Within LDA, carbon (R-3m) is found to have a lowest zone-center optical phonon frequency (negative if imaginary) of 31.26 1/cm.
NaBi2 (Fd-3m) was studied in r²SCAN+rVV10, where its enthalpy of formation equals -0.13 eV atom⁻¹.
Within r²SCAN, ordered Ge0.5Si0.5O2 (C2) is found to have a unit-cell edge length a of 12.45 Å, a lattice parameter b of 5.066 Å, a lattice parameter c of 8.514 Å, a density of 2.753 g/cc, a mean distance to the closest neighbouring atom of 1.656 Å and a ∠(a, c) of the conventional cell of 132.3 degrees.
Within LDA, TiMoCN (Cm) is found to have an enthalpy of formation of -0.88 eV atom⁻¹.